{"formula": "CaPtAl intermetallic", "sg": "Pnma, no. 62", "case": "(100) face, Ca-terminated, with Al beneath", "xc": "r²SCAN", "specific surface energy [J m⁻²]": 1.14}
{"formula": "zirconium tantalum carbide (ZrTa3C4)", "sg": "I4/mmm, no. 139", "case": "(100) face, ZrTa3C4-terminated, with ZrTa3C4 beneath", "xc": "r²SCAN", "specific surface energy [J m⁻²]": 1.70}